DFT results

r²SCAN predicts that orthorhombic F1 H3 K2 Mg1 [Immm] has a harmonic mean of the directional hole effective masses of 1.743 m_e.
PBEsol predicts that trigonal Ba3 S1 Se2 [P-3m1] has a harmonic mean of the directional hole effective masses of 0.495 m_e, a Voigt–Reuss–Hill shear modulus of 23.75 GPa, a Young's modulus E in the Hill approximation of 60.00 GPa, a C11 of 71.99 GPa and a C12 of 23.34 GPa.
SOGGA gives rhombohedral Br1 Na2 O6 Sc1 [R-3] a harmonic mean of the directional hole effective masses of 3.304 m_e, a Voigt–Reuss–Hill shear modulus of 73.38 GPa, a Young's modulus E in the Hill approximation of 185.4 GPa, a C11 of 244.3 GPa and a C12 of 83.17 GPa.
r²SCAN predicts that cubic K2 P1 Rb1 [Fm-3m] (remark: doubtful) has a harmonic mean of the directional hole effective masses of 1.165 m_e.
PBEsol predicts that K2ZrTeO6 [Fm-3m] (remark: doubtful) has a harmonic mean of the directional hole effective masses of 1.421 m_e.
r2SCAN+rVV10 gives monoclinic ordered CrAl0.5Ga0.5S3 [Cm] a harmonic mean of the directional hole effective masses of 2.678 m_e, a frequency of the highest optical mode at Γ in the computed cell of 505.4 1/cm, a maximum site-projected spin moment of 2.893 μB and an energy of mixing ΔE_mix (reference states: CrAlS3 and CrGaS3, both in space group Cmc21) of -0.035 meV per atom.
vdW-DF-C09 predicts that Ba3Mg3Sb2AsH3 [R3] has a harmonic mean of the directional hole effective masses of 0.432 m_e, a Voigt–Reuss–Hill shear modulus of 26.87 GPa, a Young's modulus E in the Hill approximation of 65.09 GPa, a C11 of 95.15 GPa and a C12 of 32.33 GPa.
PBEsol predicts that KLaSe2 [P63/mmc] has a harmonic mean of the directional hole effective masses of 1.124 m_e, a Voigt–Reuss–Hill shear modulus of 19.57 GPa, a Young's modulus E in the Hill approximation of 49.29 GPa, a C11 of 67.35 GPa and a C12 of 23.46 GPa.
EV93 gives rhombohedral ordered Cd0.8Zn0.2Se0.4Te0.6 [R3m] a harmonic mean of the directional hole effective masses of 0.315 m_e.
r2SCAN+SOC predicts that orthorhombic Pb1 Sn1 Sr1 Te3 [Imm2] has a harmonic mean of the directional hole effective masses of 0.174 m_e.
r²SCAN predicts that trigonal C3 Hf1 Si2 [P3m1] has a harmonic mean of the directional hole effective masses of 0.511 m_e.
LDA predicts that tetragonal Al1 Li1 Se4 Zn2 [I-4] has a harmonic mean of the directional hole effective masses of 0.404 m_e.
SCAN gives Ba2AuAlO4 [P4/mmm] (remark: doubtful) a harmonic mean of the directional hole effective masses of 1.376 m_e.
PBEsol gives cubic Au1 Ga1 Hf1 [F-43m] a harmonic mean of the directional hole effective masses of 0.738 m_e, a Voigt–Reuss–Hill shear modulus of 55.23 GPa, a Young's modulus E in the Hill approximation of 146.0 GPa, a C11 of 185.2 GPa and a C12 of 112.2 GPa.
WC predicts that ZnTl2SiP4 [I-42m] has a harmonic mean of the directional hole effective masses of 0.100 m_e, a Voigt–Reuss–Hill shear modulus of 34.04 GPa, a Young's modulus E in the Hill approximation of 87.24 GPa, a C11 of 96.86 GPa and a C12 of 49.51 GPa.
r2SCAN+rVV10 gives orthorhombic Al1 Cl2 Cr1 O2 [Pmm2] a harmonic mean of the directional hole effective masses of 1.165 m_e and a maximum site-projected spin moment of 2.887 μB.
LMBJ predicts that orthorhombic Ga1 La1 Se2 [Pmc21] has a harmonic mean of the directional hole effective masses of 0.467 m_e.
PBEsol gives trigonal Br6 Cd1 Cs1 Y1 [P312] (remark: doubtful) a harmonic mean of the directional hole effective masses of 3.666 m_e.
LAK predicts that tetragonal Au1 O2 Rb5 Te1 [P4/mmm] (remark: doubtful) has a harmonic mean of the directional hole effective masses of 2.285 m_e.
LDA gives rhombohedral ordered InP0.8As0.2 [R3m] (remark: doubtful: the gap is so narrow that the bands may be inverted) a harmonic mean of the directional hole effective masses of 0.059 m_e.
WC gives rhombohedral F3 S1 Se2 Y3 [R32] a harmonic mean of the directional hole effective masses of 0.490 m_e.
HSE06 predicts that monoclinic ordered Zn0.75Hg0.25Se0.5S0.25Te0.25 [Pm] has a harmonic mean of the directional hole effective masses of 0.267 m_e and an energy of mixing ΔE_mix (reference states: Hg4Se2STe and Zn4Se2STe, both in space group Pm) of 18.73 meV per atom.
r²SCAN predicts that Sn3GeSi10 [R3m] (remark: doubtful: the gap is so narrow that the bands may be inverted) has a harmonic mean of the directional hole effective masses of 0.177 m_e.
MN12-L predicts that cubic ordered LiMg0.25Zn0.75As [P-43m] has a harmonic mean of the directional hole effective masses of 0.215 m_e.